Computed values

a-SnO2–GeO2–WO3 (50 mol% SnO2, 30 mol% GeO2, 20 mol% WO3) / r2SCAN+rVV10 (remark: a learned potential made the glass) / harmonic specific heat at 100 K: 0.168 J g⁻¹ K⁻¹ / harmonic specific heat at 150 K: 0.242 J g⁻¹ K⁻¹ / harmonic specific heat at 200 K: 0.300 J g⁻¹ K⁻¹ / harmonic specific heat at 250 K: 0.345 J g⁻¹ K⁻¹ / harmonic specific heat at 300 K: 0.379 J g⁻¹ K⁻¹ / harmonic specific heat at 400 K: 0.426 J g⁻¹ K⁻¹
amorphous Hf70Y30 oxide / r2SCAN+rVV10 (remark: a learned potential made the glass) / harmonic specific heat at 500 K: 0.353 J g⁻¹ K⁻¹ / harmonic specific heat at 600 K: 0.364 J g⁻¹ K⁻¹
amorphous Sn72Al28 oxide / r2SCAN+rVV10 (remark: a learned potential made the glass) / harmonic specific heat at 100 K: 0.160 J g⁻¹ K⁻¹ / harmonic specific heat at 150 K: 0.249 J g⁻¹ K⁻¹ / harmonic specific heat at 200 K: 0.322 J g⁻¹ K⁻¹ / harmonic specific heat at 250 K: 0.378 J g⁻¹ K⁻¹ / harmonic specific heat at 300 K: 0.421 J g⁻¹ K⁻¹ / harmonic specific heat at 400 K: 0.477 J g⁻¹ K⁻¹
a-SiO2–Y2O3–CaO (67.1 mol% SiO2, 22 mol% Y2O3, 11 mol% CaO) / r2SCAN+rVV10 (remark: a learned potential made the glass) / harmonic specific heat at 500 K: 0.723 J g⁻¹ K⁻¹ / harmonic specific heat at 600 K: 0.760 J g⁻¹ K⁻¹
Fe78Ta9B13 metallic glass (at.%) / r2SCAN meta-GGA (remark: a learned potential made the glass) / harmonic specific heat at 100 K: 0.201 J g⁻¹ K⁻¹ / harmonic specific heat at 150 K: 0.275 J g⁻¹ K⁻¹ / harmonic specific heat at 200 K: 0.317 J g⁻¹ K⁻¹ / harmonic specific heat at 250 K: 0.343 J g⁻¹ K⁻¹ / harmonic specific heat at 300 K: 0.359 J g⁻¹ K⁻¹ / harmonic specific heat at 400 K: 0.378 J g⁻¹ K⁻¹
amorphous Si55B24P21 oxide / r2SCAN+rVV10 (remark: a learned potential made the glass; the cells have voids) / harmonic specific heat at 100 K: 0.280 J g⁻¹ K⁻¹ / harmonic specific heat at 150 K: 0.427 J g⁻¹ K⁻¹ / harmonic specific heat at 200 K: 0.554 J g⁻¹ K⁻¹ / harmonic specific heat at 250 K: 0.662 J g⁻¹ K⁻¹ / harmonic specific heat at 300 K: 0.755 J g⁻¹ K⁻¹ / harmonic specific heat at 400 K: 0.901 J g⁻¹ K⁻¹
amorphous B49H30N21 at 2.272 g/cm³ / r2SCAN+rVV10 (remark: a learned potential made the glass) / harmonic specific heat at 100 K: 0.156 J g⁻¹ K⁻¹ / harmonic specific heat at 150 K: 0.352 J g⁻¹ K⁻¹ / harmonic specific heat at 200 K: 0.582 J g⁻¹ K⁻¹ / harmonic specific heat at 250 K: 0.821 J g⁻¹ K⁻¹ / harmonic specific heat at 300 K: 1.05 J g⁻¹ K⁻¹ / harmonic specific heat at 400 K: 1.44 J g⁻¹ K⁻¹
Ni65Ti35 metallic glass (at.%) / r2SCAN meta-GGA (remark: a learned potential made the glass; some cells are partly ordered) / harmonic specific heat at 100 K: 0.255 J g⁻¹ K⁻¹ / harmonic specific heat at 150 K: 0.341 J g⁻¹ K⁻¹ / harmonic specific heat at 200 K: 0.384 J g⁻¹ K⁻¹ / harmonic specific heat at 250 K: 0.407 J g⁻¹ K⁻¹ / harmonic specific heat at 300 K: 0.420 J g⁻¹ K⁻¹ / harmonic specific heat at 400 K: 0.435 J g⁻¹ K⁻¹
a-Ta2O5–Y2O3–La2O3 (59 mol% Ta2O5, 22 mol% Y2O3, 19 mol% La2O3) / r2SCAN+rVV10 (remark: a learned potential made the glass) / harmonic specific heat at 100 K: 0.142 J g⁻¹ K⁻¹ / harmonic specific heat at 150 K: 0.205 J g⁻¹ K⁻¹ / harmonic specific heat at 200 K: 0.253 J g⁻¹ K⁻¹ / harmonic specific heat at 250 K: 0.289 J g⁻¹ K⁻¹ / harmonic specific heat at 300 K: 0.315 J g⁻¹ K⁻¹ / harmonic specific heat at 400 K: 0.349 J g⁻¹ K⁻¹
a-In2O3-Ga2O3-ZnO (molar ratio 34.4:21.9:43.8) / r2SCAN+rVV10 (remark: a learned potential made the glass) / harmonic specific heat at 100 K: 0.191 J g⁻¹ K⁻¹ / harmonic specific heat at 150 K: 0.275 J g⁻¹ K⁻¹ / harmonic specific heat at 200 K: 0.339 J g⁻¹ K⁻¹ / harmonic specific heat at 250 K: 0.386 J g⁻¹ K⁻¹ / harmonic specific heat at 300 K: 0.419 J g⁻¹ K⁻¹ / harmonic specific heat at 400 K: 0.461 J g⁻¹ K⁻¹
a-Ge24As30Se20S26 (at.%) / r2SCAN+rVV10 (remark: a learned potential made the glass) / harmonic specific heat at 500 K: 0.378 J g⁻¹ K⁻¹ / harmonic specific heat at 600 K: 0.381 J g⁻¹ K⁻¹
a-TiO2–Bi2O3–Nb2O5 (67.5 mol% TiO2, 26.5 mol% Bi2O3, 6 mol% Nb2O5) / r2SCAN+rVV10 (remark: a learned potential made the glass) / harmonic specific heat at 100 K: 0.166 J g⁻¹ K⁻¹ / harmonic specific heat at 150 K: 0.242 J g⁻¹ K⁻¹ / harmonic specific heat at 200 K: 0.300 J g⁻¹ K⁻¹ / harmonic specific heat at 250 K: 0.343 J g⁻¹ K⁻¹ / harmonic specific heat at 300 K: 0.374 J g⁻¹ K⁻¹ / harmonic specific heat at 400 K: 0.413 J g⁻¹ K⁻¹
amorphous Sb46Se54 / r2SCAN+rVV10 (remark: a learned potential made the glass) / harmonic specific heat at 500 K: 0.250 J g⁻¹ K⁻¹ / harmonic specific heat at 600 K: 0.251 J g⁻¹ K⁻¹
a-C83Si17 (2.499 g/cm3) / r2SCAN+rVV10 (remark: a learned potential made the glass) / harmonic specific heat at 500 K: 1.15 J g⁻¹ K⁻¹ / harmonic specific heat at 600 K: 1.27 J g⁻¹ K⁻¹
a-In2O3-Ga2O3 (molar ratio 66:34) / r2SCAN+rVV10 (remark: a learned potential made the glass) / harmonic specific heat at 100 K: 0.175 J g⁻¹ K⁻¹ / harmonic specific heat at 150 K: 0.255 J g⁻¹ K⁻¹ / harmonic specific heat at 200 K: 0.316 J g⁻¹ K⁻¹ / harmonic specific heat at 250 K: 0.360 J g⁻¹ K⁻¹ / harmonic specific heat at 300 K: 0.393 J g⁻¹ K⁻¹ / harmonic specific heat at 400 K: 0.434 J g⁻¹ K⁻¹
a-Ge50Si14Te15Se21 (at.%) / r2SCAN+rVV10 (remark: a learned potential made the glass) / harmonic specific heat at 500 K: 0.319 J g⁻¹ K⁻¹ / harmonic specific heat at 600 K: 0.322 J g⁻¹ K⁻¹
a-Si28Te72 (at.%) / r2SCAN+rVV10 (remark: a learned potential made the glass) / harmonic specific heat at 500 K: 0.243 J g⁻¹ K⁻¹ / harmonic specific heat at 600 K: 0.245 J g⁻¹ K⁻¹
a-Ga2O3–Ta2O5–HfO2 (30.5 mol% Ga2O3, 25.8 mol% Ta2O5, 43.8 mol% HfO2) / r2SCAN+rVV10 (remark: a learned potential made the glass) / harmonic specific heat at 500 K: 0.388 J g⁻¹ K⁻¹ / harmonic specific heat at 600 K: 0.402 J g⁻¹ K⁻¹
a-ZrO2–BaO (83 mol% ZrO2, 17 mol% BaO) / r2SCAN+rVV10 (remark: a learned potential made the glass) / harmonic specific heat at 500 K: 0.497 J g⁻¹ K⁻¹ / harmonic specific heat at 600 K: 0.512 J g⁻¹ K⁻¹
a-Ge33As30Sb6Te31 (at.%) / r2SCAN+rVV10 (remark: a learned potential made the glass) / harmonic specific heat at 500 K: 0.263 J g⁻¹ K⁻¹ / harmonic specific heat at 600 K: 0.264 J g⁻¹ K⁻¹
a-B46C15H29N10 (2.484 g/cm3) / r2SCAN+rVV10 (remark: a learned potential made the glass; the glass is under strong stress) / harmonic specific heat at 100 K: 0.137 J g⁻¹ K⁻¹ / harmonic specific heat at 150 K: 0.325 J g⁻¹ K⁻¹ / harmonic specific heat at 200 K: 0.547 J g⁻¹ K⁻¹ / harmonic specific heat at 250 K: 0.778 J g⁻¹ K⁻¹ / harmonic specific heat at 300 K: 1.00 J g⁻¹ K⁻¹ / harmonic specific heat at 400 K: 1.39 J g⁻¹ K⁻¹
a-Si48C24B17N11 (2.721 g/cm3) / r2SCAN+rVV10 (remark: a learned potential made the glass) / harmonic specific heat at 100 K: 0.207 J g⁻¹ K⁻¹ / harmonic specific heat at 150 K: 0.382 J g⁻¹ K⁻¹ / harmonic specific heat at 200 K: 0.539 J g⁻¹ K⁻¹ / harmonic specific heat at 250 K: 0.670 J g⁻¹ K⁻¹ / harmonic specific heat at 300 K: 0.776 J g⁻¹ K⁻¹ / harmonic specific heat at 400 K: 0.928 J g⁻¹ K⁻¹
amorphous Si50Hf27Al23 oxynitride with 50% N / r2SCAN+rVV10 (remark: a learned potential made the glass) / harmonic specific heat at 500 K: 0.560 J g⁻¹ K⁻¹ / harmonic specific heat at 600 K: 0.592 J g⁻¹ K⁻¹
a-C51H28Si21 (2.037 g/cm3) / r2SCAN+rVV10 (remark: a learned potential made the glass; the alloy has partly unmixed) / harmonic specific heat at 500 K: 1.29 J g⁻¹ K⁻¹ / harmonic specific heat at 600 K: 1.41 J g⁻¹ K⁻¹